DFT results

compound	symmetry	system	method	remark	formation energy E_f [eV]	lab value
IrWO5	Amm2	neutral W vacancy, 28 atoms per supercell, pure elements as reference	DFT (LDA)	doubtful: it includes the strain energy of another functional's geometry	10.00	-
W	Im-3m	neutral W vacancy, 32-atom cell, from the pure elements	PET-MAD-S 1.6 (machine-learned potential)	-	3.20	W (Im-3m): vacancy formation energy = 4 eV (positron annihilation)
rock-salt PbSe	-	neutral interstitial Li, 32-atom supercell, Se-rich conditions	MACE-MPA-0 (machine-learned potential)	-	-0.80	-
IrO2	P4_2/mnm	neutral O vacancy, 24-atom supercell, O-rich conditions	DFT-r2SCAN	-	3.73	-